DFT results

According to DFT-HSE06, the V_{O}-In_{Hf} complex in monoclinic hafnium oxide (charge +2, spin 1/2, on the O site with 3 Hf at a mean 2.08 Å, about C1 symmetry, nucleus: O with 3 Hf at 2.04 to 2.20 Å, 2.5 Å from the atom with the most spin) has a principal ¹⁷O hyperfine value (smallest in size) of -1.98 MHz, a principal ¹⁷O hyperfine value (middle in size) of -2.68 MHz, a principal ¹⁷O hyperfine value (largest in size) of -69.5 MHz and a core-polarization part of the isotropic ¹⁷O hyperfine coupling of 19.0 MHz.